GGA-PBEsol run on LaAgGeTe3 (P21/m), neutral tellurium-on-germanium antisite, periodic cell with 24 atoms finished: computed width of the largest electronic gap close to EF = 0.344 eV, computed gap between the highest occupied and lowest unoccupied levels = 0.344 eV
r²SCAN run on Ca3Ga3Si2TaO14 (P321), Cl substituting for O (next to 1 Ga and 1 Si), 1 in 28 finished: computed width of the largest electronic gap close to EF = 4.435 eV, computed gap between the highest occupied and lowest unoccupied levels = 0.000 eV
r²SCAN run on Pt2PdTe3Se3 (P31m) finished: DOS within ~0.4 eV of EF = 0.316 states/eV per atom
LDA run on AuTlBr4 (C2/m), freestanding sheet, 2L finished: valence band maximum below the vacuum level = 6.54 eV
r2SCAN+D3(BJ)+SOC run on paolovite (Pd2Sn), gallium incorporated on the tin sublattice, 1-in-8 replacement (remark: doubtful: it includes the strain energy of another functional's geometry) finished: substitution energy E_sub = -0.30 eV
MACE-MPA-0 (machine-learned potential) run on Pt3Zn2(10-11) surface (R-3m), film thickness 9.7 Å finished: E_surf = 1.50 J/m^2
optB86b-vdW run on CrIr5(10-10) surface (P-62m), film thickness 16.2 Å finished: DOS within ~0.2 eV of EF = 1.126 states/eV per atom
r²SCAN run on zinc(II) oxide(11-20) surface (R3m), film thickness 8.1 Å finished: valence band maximum below the vacuum level = 6.12 eV [measured: ZnO (P63mc): ionisation energy 7.7 eV (hole-blocking layer, quoted as HOMO level)]
r²SCAN run on BaMnIrAs2(100) surface (I-4m2), film thickness 3.9 Å (remark: not the ground state; doubtful) finished: spin polarization ratio near the Fermi energy = -12.02 %
PET-OMat-S (machine-learned potential) run on Pd4Te(110) surface (P-421c), film thickness 3.8 Å finished: E_surf = 1.04 J/m^2
r²SCAN run on ZrGaSe(100) surface (P4/nmm), film thickness 5.5 Å finished: DOS within ~0.2 eV of EF = 0.453 states/eV per atom
HSE run on ZnWF6 (R-3), chromium incorporated on the tungsten sublattice, 1-in-4 replacement finished: DOS within ~0.4 eV of EF = 0.135 states/eV per atom, spin polarization ratio near the Fermi energy = 100 %, net spin magnetic moment per cell = 8 μB, maximum local spin moment = 2.609 μB
GGA-PBEsol run on Ni2Cu(110) surface (C2/c), film thickness 10.7 Å finished: work function φ = 4.65 eV
PET-OMat-S (machine-learned potential) run on rhombohedral perovskite LaCuO3, neutral lanthanum-on-copper antisite, 40-atom supercell, elemental reference states finished: formation energy = -3.64 eV
GGA-PBEsol run on ScMn4Al8 (I4/mmm), neutral aluminum vacancy (14-fold site), 26-atom supercell, elemental reference states (remark: doubtful) finished: formation energy = 2.84 eV
GGA-PBEsol run on ZrTa2Nb3(110) surface (P4/mmm), film thickness 4.7 Å finished: E_surf = 2.20 J/m^2
r²SCAN run on BaMgZn2Al2 (P-3m1), Ga substituting for Zn, 1 in 8 finished: substitution energy E_sub = -0.24 eV
HSE run on silver nickelate, (100)-cut slab, approximately 10 Å thick, indexed in the unit cell of the ordered structure (remark: doubtful) finished: computed band gap Eg = 1.10 eV
sX-LDA run on rubidium tetrabromoaurate(001) surface (P21/c), film thickness 13.1 Å finished: valence band maximum below the vacuum level = 7.53 eV
r2SCAN+D3(BJ) run on CdZn3S3Se (P3m1), neutral Zn-on-Cd antisite (next to 4 S), 48-atom cell, from the pure elements (remark: doubtful: it includes the strain energy of another functional's geometry) finished: formation energy = -0.43 eV
HSE run on MgVO3 (Cmcm), gold incorporated on the vanadium sublattice, 25% Au-doped finished: computed width of the largest electronic gap close to EF = 2.672 eV, computed gap between the highest occupied and lowest unoccupied levels = 2.672 eV, net spin magnetic moment per cell = 2 μB, maximum local spin moment = 0.769 μB
r2SCAN+D3(BJ) run on Ca3CuIn3Si2 (P31m), neutral silicon-on-indium antisite, periodic cell with 27 atoms finished: DOS within ~0.4 eV of EF = 0.259 states/eV per atom
GGA-PBEsol run on Nb3Co8Pt (P3m1), tantalum incorporated on the niobium sublattice (next to 12 Co, 1 Nb and 3 Pt), 1-in-9 replacement (remark: not the ground state) finished: substitution energy E_sub = -0.19 eV
GGA-PBEsol run on Ca2AgIn (Fm-3m), neutral indium-on-silver antisite, periodic cell with 32 atoms finished: DOS within ~0.4 eV of EF = 0.600 states/eV per atom